Computed values

Task: estimate the HSE06 ΔSCF on r2SCAN+rVV10 geometries result for a C atom (in CH2; bonded to 2 H, and to O and Si of the surface) of reacted CH2 (turned into CH3O (with OH from the slab, on Si)) on α-SiO<sub>2</sub>(0001) (quartz) with 9.7 geminal Si–OH groups per nm² (surface concentration Γ = 0.70 nm⁻²) (remark: its lab check passed, but had no case like this; other products may be lower).
Answer: C 1s core-level binding energy (CLBE, from the surface's pre-adsorption vacuum level, aligned to one measured peak) 291.74 eV

Q: What does PBEsol ΔSCF on r2SCAN+rVV10 geometries give for a C atom (bonded to O and 2 C; one of 2 alike) of intact adsorbed acetylacetone (enol) on fluorinated monoclinic HfO<sub>2</sub>(-111) with a surface F density of 18.3 × 10¹⁴ cm⁻² (surface concentration Γ = 0.76 nm⁻²) (remark: its lab check passed, but had no case like this; the surface is metastable, as it has a lower form; a bond of the surface opens)?
A: The C 1s core-level binding energy (CLBE, from the surface's pre-adsorption vacuum level, aligned to one measured peak) is 294.67 eV.

Q: What does RPBE ΔSCF on r2SCAN+rVV10 geometries give for a C atom (bonded to H, 2 C and Ru, and to 3 Ru of the surface) of intact adsorbed Ru(EtCp)2 on pristine Ru(0001) (surface concentration Γ = 0.99 nm⁻²) (remark: its lab check passed, but had no case like this; at best metastable, as a reacted form is lower)?
A: The BE(C 1s) relative to the Fermi edge with single-line experimental calibration is 285.63 eV.